crystal & space group & functional & remark & result \\
\hline
LuAs2O4Cl & P4/mmm & MACE-MPA-0 (machine-learned potential) & without LO-TO splitting & top optical phonon 557 cm⁻¹ \\
Sc$_{3}$AlO$_{6}$ & R-3 & r2SCAN+D3(BJ) & - & calculated smallest direct gap 5.069 eV \\
KBaTa$_{2}$O$_{6}$ & Fm-3m & GAM & - & energy of formation -2.4 eV per atom \\
B3N2P & I-4m2 & HSE06@PBE & - & calculated band gap 2.2 eV \\